First-principles data

TiN (100), bare, Mo(CO)6 adsorbed on a full inhibitor layer of acetic acid (bound by AcOH → C2H3O2* + ½ H2; 5.6 per nm²), less one molecule per cell,, simulation cell cross-section 1.78 nm² by r²SCAN+rVV10 => shortest distance from the molecule's O to the surface's Ti 2.22 Å, height of the precursor's Mo above the undisturbed layer's top heavy atom 0.8 Å, net Bader charge of the adsorbed molecule -0.26 e
TiC (100), bare, tricarbonyl(trimethylenemethane)ruthenium adsorbed on a full inhibitor layer of butanethiol (bound by BuSH → C4H9S* + H*; 2.5 per nm²), less one molecule per cell,, simulation cell cross-section 1.21 nm² by r²SCAN+rVV10 => shortest distance from the molecule's O to the surface's Ti 2.03 Å, shortest distance from the molecule's C to the surface's C 1.46 Å, height of the precursor's Ru above the undisturbed layer's top heavy atom -1.6 Å, net Bader charge of the adsorbed molecule -1.64 e
clean C54-TiSi2(001), tris(acetylacetonato)ruthenium adsorbed, simulation cell cross-section 1.57 nm² by r²SCAN+rVV10 (remark: crowded by its periodic images; the adsorbed molecule has a nearly broken bond; the slab has a lower form) => shortest distance from the molecule's O to the surface's Ti 1.91 Å, shortest distance from the molecule's Ru to the surface's Si 2.34 Å, shortest distance from the molecule's O to the surface's Si 1.76 Å, elongation of the molecule's most stretched Ru-O bond on adsorption 116 %, net Bader charge of the adsorbed molecule -3.24 e